{"formula": "Cu", "sg": "Fm-3m", "case": "cleavage through a sheet of Al on Cu sites in the (100) plane, 3.92 Al per nm² or 1 per 4 primitive cells of the plane, neutral cell, cut between atomic planes 1.79 Å apart, with Al in the crystal before cleaving", "xc": "r²SCAN", "remark": "estimated from the stress that remains", "expansion perpendicular to the sheet [Å]": 0.08}